DFT results

Task: estimate the DFT-PBEsol result for the (110) facet of CuCo4Sc5 (P4/mmm) (8.7 Å film).
Answer: work function 3.9 eV

Q: What does DFT-r2SCAN give for the (100) facet of Al2GaCu8 (P-1) (3.5 Å film)?
A: The mean NN distance is 2.425 Å, the distance between the top and bottom atomic planes of the slab is 2.684 Å and the shortest interatomic distance d_min is 2.387 Å.

Q: What does DFT-PBEsol give for the (11-20) facet of SnAuPdSb (P3m1) (8.4 Å film)?
A: The specific surface energy is 0.9 J/m^2.

Q: What does DFT-PBEsol give for nickel-site aluminum in Ni2CoW (I4/mmm) (1 in 18)?
A: The substitution energy E_sub is -0.2 eV.

Task: estimate the r²SCAN+SOC result for titanium-site aluminum in Ti2CaO4 (Cmcm) (1 in 12).
Answer: electronic DOS in a window of about ±0.4 eV centered on the Fermi energy 0.384 states/eV per atom

Task: estimate the SevenNet-0 (machine-learned potential) result for Co3Mo2Si4 (Imm2).
Answer: formation enthalpy -0.3 eV per atom

Q: What does HISS give for Ag2PdSn (P-6m2)?
A: The electronic DOS in a window of about ±0.4 eV centered on the Fermi energy is 0.328 states/eV per atom.

Task: estimate the WC result for Ca6AuZn5 (C2/m).
Answer: electronic DOS in a window of about ±0.4 eV centered on the Fermi energy 0.663 states/eV per atom

Q: What does DFT-r2SCAN give for the (101) facet of CuSrAsF (P4/nmm) (11.0 Å film)?
A: The mean NN distance is 2.393 Å, the distance between the top and bottom atomic planes of the slab is 9.963 Å and the shortest interatomic distance d_min is 2.340 Å.

Q: What does WC give for oxygen-site arsenic (site 2 of 2) in palladium sulfate (PdSO4) (C2/c) (1 in 32)?
A: The total spin magnetic moment of the cell is 1 μB and the maximum site-projected spin moment is 0.599 μB.

Q: What does rVV10 give for neutral antisite palladium on the nickel sublattice in Ni3PdGeSi3 (R3) (32-atom cell) (remark: doubtful: the average over energy may be far from the value at the Fermi level itself, and can even change the other way)?
A: The electronic DOS in a window of about ±0.4 eV centered on the Fermi energy is 0.399 states/eV per atom.

Q: What does DFT-r2SCAN give for B substituting for C (next to 1 Nb and 5 Ti) in Ti3Nb2C4 (C2/m) (1 in 12)?
A: The substitution energy E_sub is 1.1 eV.

Task: estimate the DFT-HSE06 result for the (110) facet of Al4Ni3Ru2Ti (P4mm) (8.4 Å film).
Answer: calculated bandgap energy 0.0 eV

Q: What does DFT-PBEsol give for Pd substituting for Ni in B2 NiMn (Pm-3m) (1 in 16)?
A: The a-axis length is 2.883 Å, the avg. dopant–NN distance (8 neighbors) is 2.555 Å and the ΔV/V (per-atom volumes) is 1.434 %.

Q: What does DFT-r2SCAN give for ZrFeGa5 (P4/mmm)?
A: The a-axis length is 4.082 Å and the lattice parameter c is 6.687 Å.

Task: estimate the DFT-r2SCAN result for Ag2AlGaS2Te2 (C2).
Answer: formation enthalpy -0.5 eV per atom